Calculated properties

At the r2SCAN ΔSCF on r2SCAN+rVV10 geometries level, a surface Cu atom (bonded to 9 Cu, and to N of the adsorbate; 0.2 Å above the adsorbate-free surface's top heavy atom; one of 2 alike) beside intact adsorbed Sb(NMe2)3 on Cu(111) (clean surface) (adsorbate coverage of 1.14 per nm²) (remark: its lab check passed, but had no case like this) shows a Cu 2p3/2 core-level binding energy relative to E_F (calibrated against one experimental peak) of 932.54 eV, a ΔBE(Cu 2p3/2) vs. the substrate peak of -0.26 eV, an initial-state contribution to the substrate-referenced copper 2p3/2 binding-energy shift of -0.08 eV and a screening component of the substrate-referenced copper 2p3/2 binding-energy shift of -0.18 eV.